{"compound": "W4S5Te3", "space_group": "Cm", "system": "-1.2% biaxial strain in the (100) plane", "method": "PBE+D3(BJ)", "harmonic mean of the directional hole effective masses [m_0]": 1.767, "strain energy [meV/atom]": 4.253, "mean in-plane normal stress in the tension-positive convention [GPa]": -2.879}
{"compound": "Al4Ga4As7Sb", "space_group": "Pm, monoclinic", "method": "PBEsol", "harmonic mean of the directional hole effective masses [m_0]": 0.132}
{"compound": "In3AlN4", "space_group": "Cm", "method": "r²SCAN", "harmonic mean of the directional hole effective masses [m_0]": 0.293}
{"compound": "MgF2", "space_group": "Pa-3, cubic", "system": "under an applied pressure of 10 GPa", "method": "PBE", "remark": "doubtful", "harmonic mean of the directional hole effective masses [m_0]": 2.595}